Simulation summary

LuZrCdTl5 (P4/mmm, tetragonal) | r2SCAN | formation energy: -0.11 eV/atom